Ca7Sc2O10 in P-1, No. 2, ion: Ca, by: vacancy, directions: 1
functional: a learned potential (on structures that it relaxed and DFT didn't)
diffusion barrier of calcium vacancies along the easiest route, computed with a machine-learning force field (MLFF): 1.13 eV

BaSr5Al20Si4 in P4/mmm, No. 123
functional: r²SCAN
volume: 22 Å^3/atom

Y3HfN4 in Cmmm, No. 65
functional: r²SCAN
shear modulus G: 147 GPa
Young modulus: 353 GPa

Fe3CrN4 in P-4m2, No. 115, (102) slab
functional: r²SCAN
surface energy γ: 1.5 J/m^2